Simulation summary

According to DD-r2SCANH with spin-orbit coupling, HSY [#194] has a computed energy band gap of 3.22 eV.